DFT results

Calculations on ZrSi2N4 (space group Cc) with GGA-PBE yield a volumetric mass density of 4.393 g/cm3, an average nearest-neighbor distance of 1.772 angstrom, a unit-cell edge length a of 6.265 angstrom, a unit-cell edge length b of 9.735 angstrom, a lattice parameter c of 5.745 angstrom and a β (conventional cell) of 118.6 °.
With GGA-PBEsol, we obtain for HfWO5 (space group Pmc21) a volumetric mass density of 6.214 g/cm3, an average nearest-neighbor distance of 1.847 angstrom, a unit-cell edge length a of 3.539 angstrom, a unit-cell edge length b of 11.11 angstrom, a lattice parameter c of 6.010 angstrom and an average Hf-site bond length (4 nearest neighbors) of 1.958 angstrom.
Calculations on Li2AuP (space group Cmcm) with GGA-PBE yield a volumetric mass density of 5.915 g/cm3, an average nearest-neighbor distance of 2.475 angstrom, a unit-cell edge length a of 7.631 angstrom, a unit-cell edge length b of 6.159 angstrom, a lattice parameter c of 5.777 angstrom and an average Li-site bond length (15 nearest neighbors) of 3.074 angstrom.
With GGA-PBEsol, we obtain for FePt2Mn (space group P4/mmm) (remark: not the ground state) a volumetric mass density of 15.28 g/cm3, an average nearest-neighbor distance of 2.662 angstrom, a unit-cell edge length a of 3.844 angstrom, a lattice parameter c of 3.684 angstrom and an average Mn-site bond length (12 nearest neighbors) of 2.681 angstrom.
Calculations on PbGe3 (space group R3m) with GGA-PBEsol yield a volumetric mass density of 6.518 g/cm3, an average nearest-neighbor distance of 2.534 angstrom, a unit-cell edge length a of 4.228 angstrom, a lattice parameter c of 20.99 angstrom and an average Pb-site bond length (4 nearest neighbors) of 2.678 angstrom.
Calculations on Co2PtPd (space group Pmmm) (AFM, alternating (110) planes) with GGA-PBE yield a volumetric mass density of 12.97 g/cm3 and an average nearest-neighbor distance of 2.643 angstrom.
Calculations on GeBiSbSe4 (space group I-4m2) with GGA-PBEsol yield a volumetric mass density of 6.571 g/cm3, an average nearest-neighbor distance of 2.807 angstrom, a unit-cell edge length a of 5.707 angstrom, a lattice parameter c of 11.16 angstrom and an avg. 1NN shell distance (Se site) of 2.846 angstrom.
With rev-vdW-DF2, we obtain for PbGeO2 (space group P4/nmm) a volumetric mass density of 7.345 g/cm3, an average nearest-neighbor distance of 2.178 angstrom, a unit-cell edge length a of 3.804 angstrom, a lattice parameter c of 9.744 angstrom and an average Pb-site bond length (4 nearest neighbors) of 2.295 angstrom.
With GGA-PBE, we obtain for SrMgB8 (space group Pmn21) a volumetric mass density of 3.316 g/cm3, an average nearest-neighbor distance of 1.898 angstrom, a unit-cell edge length a of 4.425 angstrom, a unit-cell edge length b of 5.573 angstrom, a lattice parameter c of 8.059 angstrom and an average Sr-site bond length (15 nearest neighbors) of 2.818 angstrom.
With r²SCAN, we obtain for niobium(IV) oxide (NbO2) (space group Pa-3) a volumetric mass density of 6.430 g/cm3, an average nearest-neighbor distance of 2.065 angstrom, a unit-cell edge length a of 5.053 angstrom and an average Nb-site bond length (6 nearest neighbors) of 2.065 angstrom. Measurements on NbO2 (tetragonal, I41/a) find a density of 5.9 g/cm³ (theoretical density).
With GGA-PBE, we obtain for CaBe3O4 (space group P-62c) a volumetric mass density of 2.721 g/cm3, an average nearest-neighbor distance of 1.690 angstrom, a unit-cell edge length a of 4.584 angstrom, a lattice parameter c of 8.796 angstrom and an average Ca-site bond length (17 nearest neighbors) of 2.830 angstrom.
With GGA-PBE, we obtain for B2 W0.5Mo0.5 a volumetric mass density of 14.60 g/cm3, an average nearest-neighbor distance of 2.745 angstrom, a unit-cell edge length a of 3.169 angstrom and a shortest W–X distance (X any atom) of 2.745 angstrom.
With GGA-PBEsol, we obtain for FePtNi (space group Imm2) a volumetric mass density of 13.81 g/cm3, an average nearest-neighbor distance of 2.556 angstrom, a unit-cell edge length a of 2.645 angstrom, a unit-cell edge length b of 3.563 angstrom, a lattice parameter c of 7.901 angstrom and an average Pt-site bond length (12 nearest neighbors) of 2.607 angstrom.
With GGA-PBEsol, we obtain for Ba3P (space group P63/mcm) a volumetric mass density of 3.413 g/cm3, an average nearest-neighbor distance of 3.086 angstrom, a unit-cell edge length a of 7.925 angstrom, a lattice parameter c of 7.924 angstrom and an average P-site bond length (6 nearest neighbors) of 3.086 angstrom.
Calculations on WCo5 (space group Pmmm) with GGA-PBEsol yield a volumetric mass density of 11.89 g/cm3, an average nearest-neighbor distance of 2.427 angstrom, a unit-cell edge length a of 2.555 angstrom, a unit-cell edge length b of 3.468 angstrom, a lattice parameter c of 7.544 angstrom and an average Co-site bond length (8 nearest neighbors) of 2.471 angstrom.
Calculations on cubic tricesium hexafluoroaluminate (space group Fm-3m) (uniaxial [110] strain of +0.5%) with GGA-PBEsol yield a volumetric mass density of 4.572 g/cm3, an average nearest-neighbor distance of 2.212 angstrom, a shortest center-to-vertex distance in the Cs coordination polyhedron of 2.782 angstrom, a largest Cs–ligand distance in the first coordination shell of 3.312 angstrom and a mean lateral strain ε_lat of -0.217 %.